Computed values

the gas-phase reaction CH2NH → CH2N + H was studied in a collision-limit estimate on ωB97M(2)//PBE0-D3(BJ) with Lindemann falloff (remark: not checked against measurements), where its log k upper limit (base 10, k in s⁻¹) at 300 °C and 100 Pa N2 equals -20.6.
Within DD-PBE0, N on O's site in amorphous In-Ga-Zn oxide (In:Ga:Zn = 3:1:2) (at an O site originally bonded to Zn at 1.93 Å, Zn at 1.94 Å, In at 2.05 Å, Fermi level at the conduction band minimum, against ½N2 and ½O2) (remark: a learned potential made the glass; not checked against measurements, and a related check on crystals missed; a single hole may be bound too weakly; one site in one model) is found to have a formation energy at charge 0 of 4.61 eV.
Within HSE, an Al self-interstitial (Al_i) in α-aluminium oxide (R-3c) (charge 0, spin 1/2, about C3 symmetry, nucleus: Al with 3 O at 1.81 Å, part of the defect and with the most spin) (remark: the state is in doubt; the isotropic part lacks core polarization) is found to have an isotropic component of the aluminum-27 hyperfine interaction of 714 MHz and a ²⁷Al anisotropic hyperfine constant b (A∥ = a + 2b) of 36.4 MHz.
a shorted capacitor of tetragonal (P4mm) PbTiO3 (001) between Pt(001) electrodes (21 cation planes thick, ending in PbO, fcc Pt strained to fit the film, abrupt single-domain model) was studied in TASK on r²SCAN+rVV10 geometries (remark: not checked against measurements), where its through-thickness electric field in the film (positive along P, negative against it) equals -1.1 MV/cm.
Within r²SCAN, a pair made of a Si-on-N antisite and an O-for-N substitution (SiN–ON) in β-trisilicon tetranitride (P6_3/m) (charge 0, on the N site with 3 Si at 1.73 to 1.74 Å) (remark: such values missed their lab check) is found to have an initial-state N 1s BE shift vs. pristine bulk (one atom, 2.6 Å from defect center) of -0.31 eV, an initial-state N 1s BE shift vs. pristine bulk (one atom, 2.7 Å from defect center) of 0.26 eV, an initial-state N 1s BE shift vs. pristine bulk (one atom, 3.2 Å from defect center) of 0.27 eV, an initial-state N 1s core-level binding-energy shift relative to the perfect crystal (single atom 3.3 Å from the defect center, lower value of the 2 inequivalent sites at that distance) of -0.25 eV, a N 1s BE(defective) − BE(pristine), initial state only, single atom, higher-valued of 2 kinds of site at 3.3 Å from the defect centre of -0.03 eV and an initial-state N 1s core-level binding-energy shift relative to the perfect crystal (single atom 3.8 Å from the defect center, lower value of the 2 inequivalent sites at that distance) of -0.25 eV.
Within r²SCAN + spin-orbit coupling + Boltzmann transport with a constant mean free path, TaRuB (Pmma) (r2SCAN structure, axes b < c < a) (remark: the same calculation in r2SCAN missed its lab check; so anisotropic that a polycrystal's value can lie far from the mean) is found to have a Hall carrier density at 295 K from the absolute value of the average Hall coefficient of 1.54 ×10²² cm⁻³ and a Hall-effect mobility at 295 K per nm of carrier mean free path of 2.90 cm²/Vs.
Within PBE0-D3(BJ)/SMD//B3LYP-D4, the aqueous cleavage of the Si-N bond of Si(NH2)3-N(CH3)SiH3 (a cluster model of SiCN) by acid hydrolysis with H3O⁺ (3 further explicit waters, etchant at 1 mol/L, associative path) (remark: this method missed its lab check; the change with temperature is unreliable; probably overstates the barrier, as another protonated group would leave first; ωB97M-V's Si-N barriers are far below those from measured etch rates) is found to have a log10 of the per-bond transition state theory rate in s⁻¹ at 80 °C in 1 M etchant of 2.8 and a log10 of the per-bond transition state theory rate in s⁻¹ at 160 °C in 1 M etchant of 4.5.
Within B3LYP-D4/C-PCM, the 1st intermediate of aq. In-Sb cleavage by HF (InCl2(H2O)-SbH2, cluster model for InSb) (3 further explicit waters, etchant at 1 mol/L, a path on which the metal first binds the new group; at this point: with the bond whole and a new group other than water on the metal) is found to have a length of the In–Sb bond to the leaving group of 2.785 Å, an In-F bond length (entering group) of 2.126 Å and a ∠(new bond, bond to LG) of 114 deg.
Within ωB97X-D3(BJ), gaseous AlHBr2 (name: dibromohydridoaluminium) is found to have an E_ZPE of 0.254 eV.
Within r²SCAN, Zn on Ga's site at the extrinsic stacking fault on (0001) in GaN (P63mc) (charge -1) (remark: not checked against measurements) is found to have a dopant segregation energy at the site closest to the fault plane, taken from the side of the polar fault with the lower dopant energy, negative values meaning segregation is favored of 0.176 eV and a dopant segregation energy at the most favorable site near the fault, taken from the side of the polar fault with the lower dopant energy, negative values meaning segregation is favored of 0.006 eV.
Within HSE06 on r²SCAN geometries, In-doped 3C-SiC (F-43m) with 3.7% of the Si sites substituted (1.8×10²¹ cm⁻³) (periodic array of neutral dopants, at the undoped r2SCAN lattice, no spin-orbit coupling) (remark: not checked against measurements) is found to have a calculated undoped host band gap of 2.224 eV.
Within LAK on r²SCAN+rVV10 geometries, 2H-MoSe2 (space group P63/mmc) doped with 2.0×10²¹ cm⁻³ vanadium occupying 12.5% of the molybdenum sites (bulk layered crystal, periodic array of neutral dopants, at the undoped r2SCAN+rVV10 lattice, no spin-orbit coupling) (remark: not checked against measurements) is found to have a change in energy with doping of the lowest level split from the top of the valence band, for minority spin of -0.578 eV, a spectral weight of the lowest VBM-derived level (minority spin) of 15 %, a change in energy with doping of the next-to-lowest level split from the top of the valence band, for minority spin of 0.310 eV and a spectral weight of the second-lowest minority-spin level derived from the valence-band edge of 84 %.
an adlayer of tmm on Ru(10-11) (0.93 nm² cell, tmm: trimethylenemethane) was studied in RPBE//rev-vdW-DF2 (remark: a forced packing, past saturation), where its mean formation energy per adsorbate at 5.4 per nm², against CH4(g) and H2(g) equals 5.74 eV.
the fragmentation of adsorbed C2H5 into CH3 and CH2 adspecies on Si-terminated TaSi2(10-12) was studied in r²SCAN+rVV10//rev-vdW-DF2 (remark: the same calculation in rev-vdW-DF2 missed its lab check), where its E_a from the adsorbed reactant equals 1.87 eV.
An O atom (bonded to 3 Zn; 2.98 Å from the defect) at an O vacancy (charge 0; the missing O was bonded to 4 Zn; nearest metals Zn at 1.5 Å, Zn at 1.9 Å, Zn at 2.2 Å, Zn at 2.3 Å and Zn at 3.3 Å) in a-InZnO (In:Zn = 1:3) was studied in HSE06 on r²SCAN geometries (remark: such values missed their lab check; a learned potential made the glass; includes a lasting rearrangement of the glass), where its ¹⁷O C_Q equals -3.85 MHz.
An In atom (neighbours O at 2.09, 2.10, 2.14, 2.15 and 2.20 Å; nearest metal In at 3.23 Å; 2.67 Å from the defect) at interstitial H (charge 0; as H on metal; nearest metals Zn at 1.9 Å, In at 2.7 Å, Ga at 2.9 Å, Ga at 3.2 Å and In at 3.2 Å) in non-crystalline InGaZnO4 was studied in r²SCAN (remark: a learned potential made the glass; the structure isn't a minimum in HSE06; this method's Ga and In couplings were 30 to 70% too small in two measured radicals; the isotropic part lacks core polarization; this form is never the stable one in HSE06), where its isotropic hyperfine constant A_iso of ¹¹⁵In equals -70.8 MHz, its principal value of A(¹¹⁵In) with the smallest magnitude equals -66.8 MHz, its ¹¹⁵In HFCC (intermediate-magnitude principal component) equals -72.5 MHz and its ¹¹⁵In hyperfine coupling tensor principal component (largest in magnitude) equals -73.1 MHz.
The reaction Si-H* + GaMe3 → Si-GaMe2* + CH4 (ligand exchange on a hydrogen-ended surface) on silicon (100)-(2×1) surface, dimer dangling bonds each saturated by one H (1.18 nm² cell) was studied in transition-state theory on rev-vdW-DF2//r²SCAN+rVV10 (remark: not checked against measurements), where its log10 of the reaction rate per free site in s⁻¹ from the gas at 1 Torr and 100 °C equals -8.7, its log10 of the reaction rate per free site in s⁻¹ from the gas at 1 Torr and 200 °C equals -6.8, its log10 of the reaction rate per free site in s⁻¹ from the gas at 1 Torr and 300 °C equals -5.5, its log10 of the reaction rate per free site in s⁻¹ from the gas at 1 Torr and 400 °C equals -4.6, its log10 k (s⁻¹) for barrier crossing from the adsorbed state, 100 °C equals -1.3 and its log10 k (s⁻¹) for barrier crossing from the adsorbed state, 200 °C equals 1.6.
Within ωB97X-D3(BJ), gaseous WF5(SMe)⁺ (doublet, cation of: pentafluoro(methanethiolato)tungsten) is found to have a maximum Hirshfeld spin population on a single F atom of 0.01 and a Hirshfeld spin population on the methanethiolato ligand of 0.96.
an O vacancy with added 2 H near the interface of amorphous HfO2 on amorphous InGa3Zn2O8 (2.5 Å into the amorphous InGa3Zn2O8 from interface 1) was studied in r²SCAN (remark: one site in one model; includes a wider rearrangement of the stack; a lower structure may be missing; not checked against measurements), where its E_b relative to 2 free H atoms (positive if bound), at fixed charge q = +2 equals 5.97 eV.
A B-for-O substitution (BO) in rock salt magnesia (in the growth that favours it most, with chemical potentials relative to the elements of -0.27 eV for B and -5.95 eV for O) was studied in r²SCAN with HSE06 band edges (remark: an unsure finite-size correction; not checked against measurements), where its formation energy at the VBM for charge state +5 equals -7.43 eV, its formation energy at the VBM for charge state +4 equals -6.29 eV, its formation energy at the VBM for charge state +3 equals -4.66 eV, its formation energy at the VBM for charge state -3 equals 23.38 eV and its formation energy ΔE_f with the Fermi level at the center of the bandgap equals 5.15 eV.
Within PBE0-D3(BJ)//ωB97X-D3(BJ), the gas-phase dissociative electron attachment e⁻ + ZnMe(NEt2) → Zn(NEt2) + CH3⁻ (remark: not checked against measurements) is found to have a thermodynamic threshold energy at 0 K of 3.26 eV.
Within PBEsol ΔSCF on r²SCAN+rVV10 geometries, a C atom (bonded to 3 H and N; C-N 1.45 Å; one of 4 alike) of intact adsorbed ZrCp(NMe2)3 on 0.25 ML O(fcc)/Ir(111)-(2×2) (coverage 0.98 per nm²) (remark: its lab check passed, but had no case like this; the hole is probably overscreened in this small cell; a charge-transfer final state, so the main line may lie higher) is found to have a C 1s BE (vs. E_F, one-point calibration to experiment) of 285.36 eV.
Within GGA-PBEsol, the band of the antisymmetric C-H stretch of CH3 bonded to C (5 modes per cell) at the reacting site after the step N-H* + Hf(NEtMe)4 → N-Hf(NEtMe)3* + HNEtMe on low-cristobalite SiO2(101) (NH2 coverage: 4.9 nm⁻²) (1.6 nm² cell) (remark: one of several forms of this termination; the product may have lower forms) is found to have an average length of the bonds undergoing the stretching vibration of 1.104 Å.
Within r²SCAN ΔSCF on r²SCAN+rVV10 geometries, a Si atom (in H4Si2; bonded to 2 H and Si, and to 3 Co of the surface; one of 2 alike) of reacted Si2H6 (split into H4Si2 (on Co) and 2 × H (on Co)) on adsorbate-free Co (0001) facet (coverage 1.19 per nm²) (remark: its lab check passed, but had no case like this; other products may be lower) is found to have a Si 2p3/2 BE (vs. E_F, one-point calibration to experiment) of 99.37 eV.
A Co-for-Hf substitution (CoHf) in ordered Hf0.5Zr0.5O2 (Pc) (net spin 3 μB at charge -2 and 2 μB at charge -3) was studied in DD-r²SCAN (remark: such values missed their lab check), where its E_rel (q = -2, from the q = -3 geometry) equals 1.33 eV, its S_HR in charge state -2, from the geometry of charge state -3 equals 46, its effective vibrational energy ħΩ of the charge -2 state along the -2/-3 configuration coordinate equals 25 meV and its effective vibrational energy ħΩ of the charge -3 state along the -2/-3 configuration coordinate equals 19 meV.
the aqueous cleavage of the Sn-O bond of Sn(OH)3-OSn(OH)3 (a cluster model of SnO2) by H2O2 (keeping its O-O bond) (3 further explicit waters, etchant at 1 mol/L, a path on which the metal first binds the new group) was studied in r²SCAN-D4/SMD//B3LYP-D4 (remark: this method missed its lab check; the change with temperature is unreliable; the metal has fewer neighbors than in many solids, so may react far more easily than its film; the metal may hold too few waters; ωB97M-V's barriers on metals are below measured ones; forms with a further bridge, which can be much lower, were left out), where its log10 of the per-bond transition state theory rate in s⁻¹ at 80 °C in 1 M etchant equals 5.6.
An O atom (bonded to 2 In, 1 Ga and 1 Zn; 3.45 Å from the defect) at an O vacancy (charge 0; the missing O was bonded to 3 In and 1 Zn; nearest metals In at 1.9 Å, In at 2.0 Å, In at 2.4 Å, Zn at 2.7 Å and Ga at 3.6 Å) in amorphous In-Ga-Zn oxide (In:Ga:Zn = 4:1:1) was studied in r²SCAN (remark: such values missed their lab check; a learned potential made the glass; it may ionize in a larger cell), where its ¹⁷O C_Q equals 1.24 MHz and its η_Q equals 0.03.
SrPd2Ge2 (I4/mmm) (r2SCAN structure) was studied in r²SCAN + Boltzmann transport with a constant relaxation time (remark: this method missed its lab check on Hall coefficients for a constant mean free path), where its initial slope dρ_H/dB of the ordinary Hall resistivity for B ∥ a at 295 K (negative if electron-like) equals 1.76 ×10⁻¹⁰ m³/C, its ordinary weak-field Hall coefficient at 295 K with the field along the c axis (negative for electron-like carriers) equals -0.031 ×10⁻¹⁰ m³/C and its orientation-averaged normal Hall coefficient at 295 K (low field, negative for n-type conduction) equals 1.17 ×10⁻¹⁰ m³/C.
the polar Pca2₁ phase of HfO2 with 3.12 cat.% Ba and compensating vacancies on 1.56% of O sites ((111) film at +2% biaxial strain, one quasi-random Hf31BaO63 cell, uniform polarization reversal through the tetragonal structure) was studied in DFT-LDA (remark: the same calculation in r2SCAN+rVV10 missed its lab check; the tetragonal structure is no minimum here, so the path may pass by others; real films switch at far lower fields), where its E_c (intrinsic, max. path slope, forward) equals 13.3 MV/cm and its intrinsic coercive field for backward switching, from the steepest slope of the energy path equals 7.6 MV/cm.
Within r²SCAN+rVV10, one molybdenum atom on an unsupported, defect-free monolayer of GaS (remark: not checked against measurements; the top is a crossing of two electronic states; a trap on the path costs more to leave; the highest hop lies on one face, not in the crossing; assumes that the spin changes freely) is found to have an activation energy for penetration of the sheet from the site where it lands of 0.43 eV.
gaseous TiBr4 was studied in PBE0-D3(BJ), where its distance from the Ti center to the coordinated Br atom equals 2.312 Å, its IAO partial charge of the central Ti atom equals 1.04 e and its Bader charge of the central Ti atom equals 1.91 e.
Within CCSD(T)//PBE0-D3(BJ), the gas-phase reaction SeH(OtBu) → SeH(OH) + Me2C=CH2 (remark: not checked against measurements) is found to have a one-step activation enthalpy at 298 K of 227.8 kJ/mol.